{"compound": "amorphous SiO2 with 4.1 OH/nm²", "system": "band of the Si-O stretch of O bonded to two Si (mixed with the O-Si stretch of SiH3 bonded to O; umbrella of SiH3 bonded to O; one mode per cell) at the reacting site before the step O-H* + O-SiH3* → (O)2SiH2* + H2 (earlier: SiH3(NiPr2) binds at O-H and loses NiPr2 as HNiPr2), 1.5 nm² cell", "method": "rev-vdW-DF2", "remark": "not checked against measurements; one small patch, and a learned potential made the glass", "out-of-plane IR intensity per cell [km/mol]": 47}
{"compound": "unpassivated Si(100) reconstructed into asymmetric dimers with p(2×2) periodicity", "system": "band of the umbrella of CH3 bonded to C (mixed with the wag of CH2 bonded to C and N; 5 modes per cell) at the reacting site after the step Hf(NEtMe)4 → Hf(NEtMe)3* + NEtMe*, 1.2 nm² cell", "method": "r2SCAN+rVV10", "remark": "not checked against measurements; this method's intensities are noisy on Si and Ge, and weak ones by twofold or more; the product may have lower forms", "out-of-plane IR intensity per cell [km/mol]": 16}